CdCN2 in R-3m (+2.4% shear strain between [11-20] and [1-100]) was studied in DSH, where its calculated band gap equals 4.48 eV.
Within PBEsol, Mn4Rh4BiSb3 in P-43m is found to have a lattice constant a of 6.046 Å, a density of 9.060 g/cm³ and a mean distance to the nearest neighbour of 2.598 Å.